## polar dissociation of an isolated CH2I molecule to CH2⁺ and I⁻ by electron impact
CCSD(T)//ωB97X-D3(BJ) results
remark: not checked against measurements
reaction threshold energy from thermochemistry at 0 K: 10.14 eV

## gas-phase dissociative ionization e⁻ + Zr(vinyl)(OMe)3 → Zr(vinyl)(OMe)2⁺ + OCH3 + 2 e⁻
B2GP-PLYP-D3(BJ)//ωB97X-D3(BJ) results
remark: not checked against measurements
reaction threshold energy from thermochemistry at 0 K: 10.70 eV